Computed values

## orthorhombic ordered Sn₀.₅Ge₀.₅O₂ (Cmmm), +1.2% [010] uniaxial strain
PBE+D3 results
ΔE vs. the undeformed cell: 1.716 meV atom⁻¹
σ (uniaxial, tension positive): 4.011 GPa

## TaWTe₄, sheet
DFT (PBEsol) results
workfunction: 5.0 eV

## monoclinic ordered Sn₀.₅Si₁.₅GeC (Pm), (010)-plane biaxial strain: +1.6%
rSCAN results
density of states within about 0.2 eV of the Fermi energy: 0.048 states/eV per atom

## tetragonal PbSnTe₂ (P4/mmm), +1.6% [001] uniaxial strain
r2SCAN meta-GGA results
volume per atom: 34 Å^3/atom

## monoclinic ZrPtSe₄ (P2/m), at a pressure of 3 GPa
optB88-vdW results
volume per atom: 22 Å^3/atom

## rhombohedral ordered Sn₀.₅Ge₀.₅S (R-3m), at the lattice parameters of SnGeSe₂
DFT (PBEsol) results
average nearest-neighbour interatomic distance: 2.843 Å
mean distance d_avg of the 6 nearest atoms from the S site: 2.878 Å

## CuAlTe₂ (copper aluminum ditelluride), sheet
HSEsol results
EA: 3.1 eV

## wurtzite MgTe (P63mc)
DFT (PBE) results
lowest zone-centre optic mode frequency (negative when imaginary): 39.49 cm-1
relative permittivity εr (electronic contribution, averaged over directions): 5.539
n_avg (long-wavelength limit, mean over directions): 2.354
Δn (ne − no): 0.025

## orthorhombic SrIn₂S₄ (strontium indium sulfide) (Cccm)
DFT (PBE) results
unit cell dimension a: 6.605 Å
unit-cell parameter b: 10.60 Å
unit cell dimension c: 10.71 Å
D_calc: 3.945 g/cm3
average nearest-neighbour interatomic distance: 2.569 Å
shortest S–X distance (X in the first shell): 2.458 Å

## rhombohedral Sb₂S₃ (antimony trisulfide) (R-3m), (0001)-plane biaxial strain: -1.2%
HSE06 hybrid DFT results
calculated smallest valence-to-conduction band gap at the same k-point: 0.583 eV
lab value: unstrained Sb2S3 (Pnma): smallest direct gap 1.72 eV (single crystal, optical absorption)

## orthorhombic Mn₅FeSn₂ (Amm2), -1% [010] uniaxial strain
DFT (PBEsol) results
density of states within about 0.2 eV of the Fermi energy: 0.803 states/eV per atom
spin polarization near the Fermi level: 19.97 %
maximum local spin moment: 1.599 Bohr magnetons
ΔE vs. the undeformed cell: 0.879 meV atom⁻¹
σ (uniaxial, tension positive): -2.173 GPa

## tetragonal Ba₂SnZrO₆ (P4/mmm)
DFT (PBE) results
GH: 92.52 GPa
Young's modulus (Voigt–Reuss–Hill average): 227.3 GPa
elastic stiffness constant C11: 270.8 GPa
elastic stiffness constant C12: 71.19 GPa
elastic stiffness constant C13: 74.33 GPa

## rhombohedral lithium niobate (R3c)
DFT (PBEsol) results
calculated bandgap: 3.5 eV
lab value: band gap 4.0 eV (approximate)

## tetragonal Cs₂LiGaCl₆ (P4/mmm)
PET-OMat-S (machine-learned potential) results
lowest zone-centre optic mode frequency (negative when imaginary): -158.8 cm-1

## monoclinic ordered Zn₀.₅Cd₀.₅In₂Se₄ (C2)
r2SCAN meta-GGA results
unit cell dimension a: 8.246 Å
unit-cell parameter b: 11.69 Å
unit cell dimension c: 8.256 Å
D_calc: 5.297 g/cm3
average nearest-neighbour interatomic distance: 2.563 Å
β (conventional cell): 90.01 deg

## KTi2CP (P4mm)
PET-MAD-S 1.6 (machine-learned potential) results
volume per atom: 22 Å^3/atom

## BaGeMoO6 (P312)
DFT (PBE) results
lowest zone-centre optic mode frequency (negative when imaginary): -54.85 cm-1

## tetragonal Cd₂MgTe₃ (I-4m2)
PET-OMat-S+D3(BJ) (machine-learned potential) results
bulk modulus: 38 GPa

## orthorhombic InGaAlP₃ (Imm2)
r²SCAN+D3(BJ) results
directionally averaged hole effective mass (harmonic mean): 0.266 m₀

## orthorhombic ordered In₀.₇₅Ga₀.₂₅P₀.₂₅Sb₀.₅As₀.₂₅ (Pmm2), -2% [001] uniaxial strain
DFT (PBEsol) results
ΔE vs. the undeformed cell: 1.770 meV atom⁻¹
σ (uniaxial, tension positive): -0.940 GPa

## BaSrAu10 (P6/mmm)
PW91 results
calculated bandgap: 0.0 eV

## Ba2TiPbO6 (Amm2)
DFT (PBE) results
calculated bandgap: 0.6 eV

## monoclinic ordered Sn₀.₅Ge₀.₂₅Si₀.₂₅O₂ (C2/m)
DFT (PBEsol) results
directionally averaged hole effective mass (harmonic mean): 1.360 m₀

## monoclinic InGaSe₃ (C2/m), at the lattice parameters of InGaS₃
r²SCAN+D4 results
calculated bandgap: 0.4 eV

## Hf2S3Se (P3m1)
optB88-vdW results
calculated bandgap: 0.7 eV

## monoclinic PtP₂ (platinum diphosphide) (C2/c), at the lattice parameters of NiP₂
HSE06 hybrid DFT results
remark: doubtful
calculated bandgap: 0.6 eV

## monoclinic LuTaO₄ (lutetium tantalate) (P2/c), (001)-plane biaxial strain: +1.5%
DFT (PBE) results
maximum first-shell Lu–neighbour separation r_max: 2.329 Å
out-of-plane strain ε⊥ for the (001) orientation: -1.107 %

## As2S3, sheet, +2% uniaxial strain in its plane, at right angles to a shortest lattice vector
HSE06@PBE results
calculated smallest valence-to-conduction band gap at the same k-point: 3.259 eV

## monoclinic CaCdZn₄O₆ (Cm)
HSE06 hybrid DFT results
calculated bandgap: 2.4 eV

## cubic RbPbCl₃ (rubidium lead trichloride) (Pm-3m), at a pressure of 2 GPa
DFT (PBE) results
calculated smallest valence-to-conduction band gap at the same k-point: 1.773 eV

## TiWCP (P-6m2), +0.5% uniaxial strain along [0001]
DFT (PBEsol) results
density of states within about 0.2 eV of the Fermi energy: 0.412 states/eV per atom
ΔE vs. the undeformed cell: 0.233 meV atom⁻¹
σ (uniaxial, tension positive): 1.297 GPa

## tetragonal CaYAsS (P4/mmm)
rev-vdW-DF2 results
volume per atom: 24 Å^3/atom